DFT results

crystal; symmetry; functional; computed minimum direct band gap (G0W0+SOC) [eV]; computed E_g,dir − E_g (G0W0+SOC) [eV]
Mg3Ga3N5; P-1, No. 2; G0W0 from r2SCAN (with r2SCAN's spin-orbit coupling added); 2.97; 0.00
AlTaO4; P2/c, No. 13; G0W0 from r2SCAN (with r2SCAN's spin-orbit coupling added); 6.25; 0.27
YBi2TaO7; Imma; G0W0 from r2SCAN (with r2SCAN's spin-orbit coupling added); 3.12; 0.15
Zn3TeS2; Cc; G0W0 from r2SCAN (with r2SCAN's spin-orbit coupling added); 2.79; 0.00
NaSi; C2/c, No. 15; G0W0 from r2SCAN; 2.13; 0.08
GaNb(PO4)2(SO4); Cc, No. 9; G0W0 from r2SCAN (with r2SCAN's spin-orbit coupling added); 5.59; 0.00
Mg6Se5S; C2/m; G0W0 from r2SCAN (with r2SCAN's spin-orbit coupling added); 3.78; 0.24
K2LiGaAs2; Cmce; G0W0 from r2SCAN (with r2SCAN's spin-orbit coupling added); 1.90; 0.03
Ruddlesden–Popper Ba3Zr2O7; -; G0W0 from r2SCAN (with r2SCAN's spin-orbit coupling added); 5.39; 0.20
SrPbTi2O6; Amm2; G0W0 from r2SCAN (with r2SCAN's spin-orbit coupling added); 3.49; 0.00
CaSnTeO6; P312, No. 149; G0W0 from r2SCAN (with r2SCAN's spin-orbit coupling added); 5.76; 0.31
Cd4ZnS5; R3m, No. 160; G0W0 from r2SCAN (with r2SCAN's spin-orbit coupling added); 2.43; 0.00
ZnAl2O4 spinel; Fd-3m; G0W0 from r2SCAN (with r2SCAN's spin-orbit coupling added); 7.28; 0.02
SbTe2F6; P-1, No. 2; G0W0 from r2SCAN (with r2SCAN's spin-orbit coupling added); 2.58; 0.30
CaGa2Sb2O7; R32, No. 155; G0W0 from r2SCAN (with r2SCAN's spin-orbit coupling added); 5.43; 0.14
B2CS; I-42d; G0W0 from r2SCAN; 2.50; 0.00
Ti3GeO8; C222, No. 21; G0W0 from r2SCAN (with r2SCAN's spin-orbit coupling added); 4.21; 0.03
Hg2SiTe4; I-4; G0W0 from r2SCAN (with r2SCAN's spin-orbit coupling added); 1.14; 0.00
Bi2MgTiO6; R3, No. 146; G0W0 from r2SCAN (with r2SCAN's spin-orbit coupling added); 4.11; 0.10
NaLi2Sb; Fm-3m, No. 225; G0W0 from r2SCAN (with r2SCAN's spin-orbit coupling added); 2.79; 1.18
AsTeSe; C2/m, No. 12; G0W0 from r2SCAN (with r2SCAN's spin-orbit coupling added); 0.54; 0.00
Ba2LuBiO6; R-3; G0W0 from r2SCAN (with r2SCAN's spin-orbit coupling added); 3.79; 0.26
K2Y2B2TeO10; P21/c; G0W0 from r2SCAN (with r2SCAN's spin-orbit coupling added); 6.20; 0.01
KSbTe2; R-3m, No. 166; G0W0 from r2SCAN (with r2SCAN's spin-orbit coupling added); 1.55; 0.38
Rb2Sc2B2TeO10; P21/c, No. 14; G0W0 from r2SCAN (with r2SCAN's spin-orbit coupling added); 5.85; 0.11
BiCd2VO6; Cmc21, No. 36; G0W0 from r2SCAN (with r2SCAN's spin-orbit coupling added); 3.91; 0.02
CdInAsS; R3m, No. 160; G0W0 from r2SCAN (with r2SCAN's spin-orbit coupling added); 0.91; 0.00
spinel MgIn2S4; -; G0W0 from r2SCAN (with r2SCAN's spin-orbit coupling added); 3.10; 0.00
Bi2(SeO3)2(SeO4); C2/c, No. 15; G0W0 from r2SCAN (with r2SCAN's spin-orbit coupling added); 5.33; 0.05
MgZnS2; Pna21, No. 33; G0W0 from r2SCAN (with r2SCAN's spin-orbit coupling added); 4.62; 0.00
Be2SnGeAs4; I-4, No. 82; G0W0 from r2SCAN (with r2SCAN's spin-orbit coupling added); 1.70; 0.29
Sr2Sn; Pnma; G0W0 from r2SCAN (with r2SCAN's spin-orbit coupling added); 0.67; 0.00